First-principles data

| formula | system | theory | remark | result |
|---|---|---|---|---|
| cyclo[C(CHC)CHCHCHCHCH] adsorbed on Ru(10-15) | - | rev-vdW-DF2 | this method missed its lab check | E_f (vs. CH4(g), H2(g)) 5.64 eV |
| interstitial O in amorphous InGaZnO4 of low density (5.24 g/cm³) | at a site where it rests at charge 0 as a peroxide ion, with O bonded to Ga at 1.87 Å, Zn at 2.11 Å, and O bonded to Ga at 1.91 Å, In at 2.54 Å, Fermi level at the conduction band minimum, against ½O2 | DFT-HSE06 | a learned potential made the glass; not checked against measurements, and a related check on crystals missed; a single hole may be bound too weakly; one site in one model; a lower form of another sort isn't counted | defect formation energy E^f[X^q] for q = -1 0.49 eV |
| CH3N/Mo(111) adsorption system | - | optB88-vdW//rev-vdW-DF2 | the same calculation in rev-vdW-DF2 missed its lab check | formation energy referenced to gas-phase CH4, NH3 and H2 -0.08 eV |
| the Rh vacancy on fcc Rh(210) | ideal cut | RPBE | not checked against measurements; this ideal face wouldn't be stable in equilibrium | bulk-referenced formation energy 0.00 eV |